Calculated properties

Hf₂BaN₃ (No. 71) was studied in r2SCAN, where its resistivity times mean free path along worst axis equals 33.1 ×10⁻¹⁶ Ω m².
Within r2SCAN, La2Rh3PdAs4 (P-4m2) is found to have a resistivity times mean free path along worst axis of 36.0 ×10⁻¹⁶ Ω m² and a spin polarisation of current of 9 %.
Within r2SCAN, ZrSc₂Y (No. 12) is found to have a resistivity times mean free path along worst axis of 42.4 ×10⁻¹⁶ Ω m².
Ni3P (Cmcm) was studied in r2SCAN, where its resistivity times mean free path along worst axis equals 19.4 ×10⁻¹⁶ Ω m².
Within r2SCAN, FeTi₆Sb₂ (No. 189) is found to have a resistivity times mean free path along worst axis of 45.7 ×10⁻¹⁶ Ω m² and a spin polarisation of current of 18 %.
ZrNiIr2 (P4/mmm) was studied in r2SCAN, where its resistivity times mean free path along worst axis equals 11.7 ×10⁻¹⁶ Ω m².
Ru₅CoV₄ (No. 123) was studied in r2SCAN, where its resistivity times mean free path along worst axis equals 22.6 ×10⁻¹⁶ Ω m² and its spin polarisation of current equals -19 %.
Within r2SCAN, PdRhBaAs₂ (No. 119) is found to have a resistivity times mean free path along worst axis of 31.4 ×10⁻¹⁶ Ω m².
TaCrB3 (Cmcm) was studied in r2SCAN, where its resistivity times mean free path along worst axis equals 20.2 ×10⁻¹⁶ Ω m².
AgPd₄La₂Si₃ (No. 115) was studied in r2SCAN, where its resistivity times mean free path along worst axis equals 23.7 ×10⁻¹⁶ Ω m².
Within r2SCAN, NiCoHf₄P₂ (No. 6) is found to have a resistivity times mean free path along worst axis of 31.7 ×10⁻¹⁶ Ω m².
Mo₄W₅V (No. 123) was studied in r2SCAN, where its resistivity times mean free path along worst axis equals 11.0 ×10⁻¹⁶ Ω m².
Within r2SCAN+rVV10, Bi₂Ag₂Ba (No. 11) is found to have a resistivity times mean free path along worst axis of 96.3 ×10⁻¹⁶ Ω m².
Within r2SCAN, MgPt4Al3 (Pmma) is found to have a resistivity times mean free path along worst axis of 21.2 ×10⁻¹⁶ Ω m².
Ru₂B₃ (No. 194) was studied in r2SCAN, where its resistivity times mean free path along worst axis equals 19.4 ×10⁻¹⁶ Ω m².
AlAg₂SrSi (No. 44) was studied in r2SCAN, where its resistivity times mean free path along worst axis equals 18.5 ×10⁻¹⁶ Ω m².